the gas-phase dissociation C2F5CH=CH2 → CH2CHCF2 + CF3 (parent molecule: 3,3,4,4,4-pentafluoro-1-butene) was studied in B2GP-PLYP-D3(BJ)//ωB97X-D3(BJ) (remark: not checked against measurements), where its dissociation energy at 0 K equals 3.50 eV.
The reaction SiCl4(g) → SiCl3* + Cl* (dissociative adsorption) at neighbouring atoms of two dimers in one row (bare Ge and bare Ge) on otherwise H-covered Si(001)-2×1 (2.36 nm² cell) was studied in r2SCAN+rVV10, where its transition-state interatomic distance of the Si–Ge bond made in the reaction equals 2.87 Å, its transition-state interatomic distance of the Cl–Ge bond made in the reaction equals 3.53 Å, its TS bond length of the Si–Cl bond that is cleaved equals 2.07 Å and its lower bound on the TS imaginary frequency equals 76 cm-1.
a Ge dangling bond (backed by two Ge and one O) with added OH near the interface of Al2O3 on Ge(001) (0.8 Å beneath the top (001) surface of Ge in contact with Al2O3, interface 1) was studied in HSE06 (remark: one site in one model; the site was built around H, so may be tight; a lower structure may be missing; the passivant also bonds to other atoms; not checked against measurements), where its passivation reaction energy (negative if exothermic) exchanging atoms with O2 molecules and H2 molecules (Fermi level at mid-gap of Ge) equals -3.47 eV and its reaction energy ΔE of defect + H2O → passivated defect + 1/2 H2 (Fermi level at Ge midgap, negative when exothermic) equals -0.85 eV.
the fragmentation of surface-bound CCC into surface-bound C2 and a carbon adatom on the nickel-terminated (100) face of delta-Ni2Si (axes chosen so that b < a < c) was studied in rev-vdW-DF2 (remark: not checked against measurements), where its surface reaction energy ΔE, each adsorbate in its own cell equals 0.04 eV.
the dissociation of WCl4Br into WCl4 and Br in the gas phase was studied in r2SCAN-D4//ωB97X-D3(BJ) (remark: not checked against measurements), where its dissociation energy at 0 K equals 2.32 eV.
Within r2SCAN+rVV10, a surface Ru atom (bonded to 10 Ru; 0.7 Å below the surface's top heavy atom; one of 8 alike) of bare Ru(10-10) is found to have a shortest Ru–Ru bond length of 2.60 Å and a maximum Ru–Ru bond length of 2.70 Å.
an isolated pair of neutral Ar and Ga atoms (lowest electronic state found, spin-unrestricted) was studied in scalar-relativistic r2SCAN, where its S² expectation value at an internuclear distance of 1.8 Å equals 0.76, its S² expectation value at an internuclear distance of 2 Å equals 0.76, its S² expectation value at an internuclear distance of 2.2 Å equals 0.76, its S² expectation value at an internuclear distance of 2.4 Å equals 0.76, its S² expectation value at an internuclear distance of 2.6 Å equals 0.76 and its S² expectation value at an internuclear distance of 2.8 Å equals 0.76.
NbP in I41md was studied in RPBE on rescaled r2SCAN geometries (remark: not checked against measurements), where its area-normalized bulk ballistic conductance G_bal/A along [1-10] at room temperature equals 0.0684 ×10¹⁵ S/m².